DFT results

| Compound | Symmetry | System | Functional | Result |
|---|---|---|---|---|
| orthorhombic BaYCuTe3 | Cmcm | yttrium vacancy, growth conditions most conducive to defect formation | r2SCAN+rVV10 with HSE06 band edges | formation energy with Fermi level at valence band top (charge +1) 2.03 eV; formation energy with Fermi level at valence band top (charge -3) 3.09 eV |
| monoclinic Cu2VO3(PO4) | Cm | (001) face, a half layer of Cu termination above 2 O and, on the other side, a half layer of Cu termination above 3 O | r2SCAN | mean surface energy 0.58 J/m²; mean tensile surface stress averaged over directions -0.9 N/m |